First-principles data

formula, case, theory, remark, "relative Gibbs energy of the pre-reactive complex (25 °C, separated reactants as zero) [kJ/mol]", Gibbs free energy difference ΔG at 25 °C of transition state 1 (In-F formation accompanied by H transfer) with respect to the sum of the isolated reactants [kJ/mol], "Gibbs free energy at 25 °C of intermediate Int1 (after the metal binds a new ligand other than water, before bond cleavage) referenced to the infinitely separated reactants [kJ/mol]", "free-energy barrier height of TS2 vs. free reactants (In–F made, In–O broken), 25 °C [kJ/mol]", "second-intermediate free energy referenced to the free reactants (bond not yet broken, entering group other than water bonded to the metal, 25 °C) [kJ/mol]", "G(TS3, In-O breaking) − ΣG(isolated reactants) at 25 °C [kJ/mol]"
aqueous HF₂⁻ attack on the In-O bond joining In(OH)₂(H₂O) and OSn(OH)₃ in a cluster model of an In/Ga/Zn/Sn oxide like IGZO or ITO, "extra explicit waters: 3, etchant: 1 M, path: new group binds to the metal first", LC-ωPBE-D3(BJ)/SMD//B3LYP-D4, "this method missed its lab check; includes the metal's uptake of water; the metal may hold too few waters; forms with a further bridge, which can be much lower, were left out", -87.7, -68.4, -113.6, -77.9, -138.1, -85.3